DFT results

rev-vdW-DF2 predicts that the band of the antisymmetric Si-H stretch of SiH3 bonded to Ge (2 modes per cell) at the reacting site after the step SiH4(g) → SiH3* + H* (at neighbouring atoms of two dimers in one row (bare Ge and bare Ge)) on bare silicon (001) surface with a 2×1 reconstruction (cell area 2.4 nm²) (remark: the product may have lower forms) has a mean harmonic wavenumber weighted by IR intensity of 2158 cm⁻¹.

PBE0-D3(BJ) on r2SCAN+rVV10 geometries gives one N2 molecule in HfO$_{2}$ glass (in the ring of 5 Hf and 5 O forming one cell's limiting constriction, whose centre lies 1.69 Å from the nearest atom of the undistorted network, shortest contact 2.11 Å for N···O) (remark: not checked against measurements; a learned potential made the glass; bonds of the glass change; for the intact gas, which may also react with the glass; a lower path may be missing) an energy barrier for permeation from the gas phase to the highest saddle point on the most favourable path through the glass of 5.03 eV and an energy barrier for diffusion along the easiest path through the glass (highest point minus lowest-energy site) of 3.22 eV.

r2SCAN with HSE06 band edges gives Ti on Zn's site in zinc-blende ZnSe in F-43m (remark: this method missed its lab check) a highest stable defect charge state of 2 e and a minimum stable charge state of 0.00 e.

rev-vdW-DF2//r2SCAN+rVV10 gives CF3C2H4SH adsorbed on clean (111) facet of Cu (0.88 nm² supercell) (remark: this method missed its lab check on desorption) an adsorption energy for molecular (undissociated) adsorption, negative if favourable of -0.74 eV.